DFT results

When tetragonal Tl2MgSiSe4 (I-42m, No. 121) ((001) in-plane biaxial strain of -1%) is calculated with HSE06, the (001) out-of-plane strain is 0.360 %.
We ran r2SCAN on 1T-PdSe2 (P-3m1) and found that its frequency of the lowest Γ-point optical mode (negative values denote imaginary frequencies) is 135.3 cm^-1.
We ran r2SCAN on tetragonal ZrZnCu2Se4 (I-42m, No. 121) and found that its calculated density is 5.391 g/cm³, its mean distance to the closest neighbouring atom is 2.446 Å, its a-axis lattice constant is 5.741 Å, its c lattice constant is 11.21 Å and its average nearest-neighbor distance at the 4-coordinate Zr site is 2.560 Å.
When rhombohedral RhAu2CsCl6 (R-3, No. 148) is calculated with PBEsol, the heat of formation is -0.68 eV/atom.
We ran HSEsol on tetragonal Zn2FeZr3 (P4/mmm, No. 123) (remark: doubtful: the run may have ended in a false, metastable or unconverged electronic or spin state; without LO-TO splitting) and found that its highest Γ-point phonon frequency is 208 cm^-1.
When W3MoSO7 (Pm) is calculated with r2SCAN+D3(BJ), the average distance from S to its 3 nearest neighbors is 2.364 Å and the average distance from O to its 3 nearest neighbors is 2.039 Å.
We ran MACE-MPA-0 (machine-learned potential) on hexagonal Al3CuHf3Si2 (P-62m, No. 189) and found that its elastic constant C44 is 114.4 GPa, its Poisson's ratio (Voigt–Reuss–Hill average) is 0.290, its longitudinal acoustic velocity (polycrystalline average) is 5.403 km/s, its transverse sound velocity vt of the polycrystalline aggregate is 2.940 km/s and its Debye characteristic temperature from elastic data is 385.6 K.
We ran HSE06 on orthorhombic Cu5Ti (Cmmm, No. 65) (remark: without LO-TO splitting) and found that its highest Γ-point phonon frequency is 244 cm^-1.
We ran LDA on CsZn4BiAs2 (P4/mmm) (at 2 GPa) and found that its cell volume per atom is 22.5 Å³/atom.
We ran r2SCAN on La4NiIn3 (Pmm2) (remark: without LO-TO splitting) and found that its highest Γ-point phonon frequency is 156 cm^-1.
When trigonal InLu2YMg2 (P3m1, No. 156) is calculated with r2SCAN, the theoretical energy band gap is 0.00 eV.
We ran LDA on trigonal Sn2Ca (P-3m1, No. 164) and found that its heat of formation is -0.49 eV/atom.
We ran r2SCAN on tetragonal PTe (I4/mmm, No. 139) and found that its frequency of the lowest Γ-point optical mode (negative values denote imaginary frequencies) is 19.73 cm^-1.
We ran PBEsol on tetragonal magnesium indium telluride (MgIn2Te4) (I4/m, No. 87) (remark: doubtful) and found that its average ε∞ is 10.27 and its n∞ (orientational average) is 3.204.
We ran MS0 on cubic Lu2BaSe4 (Fd-3m, No. 227) and found that its theoretical smallest valence-to-conduction band gap at the same k-point is 2.816 eV.
When ReMoS3Te (P3m1) is calculated with r2SCAN+D3(BJ), the a-axis lattice constant is 3.199 Å, the c lattice constant is 12.96 Å, the calculated density is 7.317 g/cm³, the mean distance to the closest neighbouring atom is 2.450 Å, the shortest Re nearest-neighbour distance is 2.347 Å and the maximum distance from Re to its first-shell neighbors is 2.347 Å.
When NiTa2O6 (P42/mnm) is calculated with HSE06, the heat of formation is -2.65 eV/atom.
When TaSiSb (P4/nmm) is calculated with PBEsol, the cell volume per atom is 17.9 Å³/atom.
We ran HISS on CsLaS2 (R3m) and found that its cell volume per atom is 32.6 Å³/atom.
When GaAl2BP4 (R3m) (+2.4% biaxial strain in the (0001) plane) is calculated with M05-2X, the theoretical smallest valence-to-conduction band gap at the same k-point is 3.768 eV.
We ran rVV10 on orthorhombic ReTiV2S8 (Pmm2, No. 25) and found that its bulk modulus K is 53 GPa.
We ran r2SCAN on MgAu2SiTe4 (I-42m) (remark: without LO-TO splitting) and found that its highest Γ-point phonon frequency is 336 cm^-1.
When monoclinic ZnHgS2 (Cm, No. 8) is calculated with LDA, the theoretical smallest valence-to-conduction band gap at the same k-point is 0.619 eV.
We ran PBEsol on Nb5Zn (Cmmm) and found that its density of states within about 0.4 eV of the Fermi energy is 0.961 states/eV per atom, its G_VRH is 54.20 GPa, its Hill Young's modulus EH is 147.3 GPa, its maximum phonon frequency at Γ (simulation cell) is 236.2 cm^-1, its Poisson's ratio (Voigt–Reuss–Hill average) is 0.359 and its longitudinal acoustic velocity (polycrystalline average) is 5.330 km/s.